B8NAs4Sb3 (P3m1) / PBEsol / lattice constant a 3.428 angstrom / length of lattice vector c 22.57 angstrom / ρ 5.533 g/cm³ / mean nearest-neighbour distance 2.033 angstrom
Ba10InAl10Bi (Pmm2) / r2SCAN / lattice constant a 6.074 angstrom / unit-cell parameter b 11.28 angstrom / length of lattice vector c 10.55 angstrom / ρ 4.519 g/cm³ / mean nearest-neighbour distance 3.177 angstrom
Mo5B2Si (I4/mcm) / PBEsol / mean density of states in a window of roughly ±0.4 eV centred on EF 0.616 states/eV per atom
face-centered cubic elemental tantalum / r2SCAN / mean density of states in a window of roughly ±0.2 eV centred on EF 1.183 states/eV per atom / avg. Fermi velocity vF 5.570 10⁵ m/s